DFT results

When the reaction Si3H8* → SiH3SiH2* + SiH3* on Si-terminated Mo3Si(110) precovered with 5.9 I per nm² (1.35 nm² cell) is calculated with harmonic transition-state theory on RPBE//rev-vdW-DF2 (remark: the layer rearranges into a higher form than its reference, and a lower one may exist; no saddle, and the path may rise further), the log10 γ (reaction probability per gas-phase collision with the surface, no blocking by the layer, 300 °C) is -33.2. When the reaction chd* → cyclo[CH2CHCHCHCHCH]* + H* on Rh(111) precovered with 1.3 hfac per nm² (1.57 nm² cell, chd: 1,3-cyclohexadiene, hfac: hexafluoroacetylacetonate) is calculated with harmonic transition-state theory on RPBE//rev-vdW-DF2 (remark: any barrier to entering the layer is left out; may be too fast, as any rise to the separated fragments isn't counted), the log10 γ (reaction probability per gas-phase collision with the surface, no blocking by the layer, 300 °C) is -0.8. When Mo(CH2CHCH2)4* → Mo(CH2CHCH2)3(CH2CHCH)* + H* on Mo(110) already carrying 2.9 × 10¹⁴ CH2CHCH2/cm² (1.75 nm² surface supercell) is calculated with harmonic transition-state theory on optB88-vdW//rev-vdW-DF2 (remark: the same calculation in rev-vdW-DF2 missed its lab check on clean surfaces' barriers; the layer rearranges into a higher form than its reference, and a lower one may exist; the search may have missed a lower arrangement of the layer; a lower path may have been missed; any barrier to entering the layer is left out; may be too fast, as any rise to the separated fragments isn't counted), the log10 γ (reaction probability per gas-phase collision with the surface, no blocking by the layer, 300 °C) is 0.0. When the reaction Ru(CH2CHCHCH2)(PhEt)* → Ru(CH2CHCCH2)(PhEt)* + H* on Ru(10-15) precovered with 5.9 CO per nm² (1.69 nm² cell, PhEt: ethylbenzene) is calculated with harmonic transition-state theory on RPBE//rev-vdW-DF2 (remark: any barrier to entering the layer is left out; may be too fast, as any rise to the separated fragments isn't counted), the log10 γ (reaction probability per gas-phase collision with the surface, no blocking by the layer, 300 °C) is -11.8. We ran harmonic transition-state theory on rev-vdW-DF2 on the surface reaction NbBr5_ad → NbBr4_ad + Br_ad on Si-terminated NbSi2(10-12) in the presence of 5.2 coadsorbed I per nm² (1.53 nm² surface supercell) (remark: this method missed its lab check on clean surfaces' barriers; the saddle has no imaginary mode on a rigid slab; the surface itself rearranges; the layer rearranges into a higher form than its reference, and a lower one may exist; may be too fast, as any rise to the separated fragments isn't counted) and found that its log10 γ (reaction probability per gas-phase collision with the surface, no blocking by the layer, 300 °C) is -9.2. When the reaction Ir(EtCp)(chd)* → Ir(cyclo[C(CHCH3)CHCHCHCH])(chd)* + H* on Ir(111) precovered with 5.6 CO per nm² (1.61 nm² cell, chd: 1,3-cyclohexadiene) is calculated with harmonic transition-state theory on RPBE//rev-vdW-DF2 (remark: any barrier to entering the layer is left out; may be too fast, as any rise to the separated fragments isn't counted), the log10 γ (reaction probability per gas-phase collision with the surface, no blocking by the layer, 300 °C) is -22.3. When the dissociation of adsorbed WO2Cl2 into adsorbed WOCl2 and O on Cl-covered, Si-terminated tetragonal WSi2(112) (8.0 Cl nm⁻²) (1.24 nm² surface supercell) is calculated with harmonic transition-state theory on RPBE//rev-vdW-DF2 (remark: the layer has a lower arrangement that the search missed; the surface itself rearranges; the layer rearranges into a higher form than its reference, and a lower one may exist; may include a further rebuilding of the surface; may be too fast, as any rise to the separated fragments isn't counted), the log10 γ (reaction probability per gas-phase collision with the surface, no blocking by the layer, 300 °C) is -31.8. When the reaction CoCp(CO)2* → Co(cyclo[CCHCHCHCH])(CO)2* + H* on Co/Si-terminated CoSi(100) precovered with 5.1 CH3 per nm² (1.56 nm² cell) is calculated with harmonic transition-state theory on RPBE//rev-vdW-DF2 (remark: may be too fast, as any rise to the separated fragments isn't counted), the log10 γ (reaction probability per gas-phase collision with the surface, no blocking by the layer, 300 °C) is -11.6.